DFT results

Q: What does r²SCAN give for PtAg2Zn5 in I4/mmm?
A: The interband ε2 (3 eV) is 10 and the interband ε2 (5 eV) is 5.2.

Q: What does r²SCAN give for CoIrSn4 in P4/mmm?
A: The interband ε2 (3 eV) is 12 and the interband ε2 (5 eV) is 14.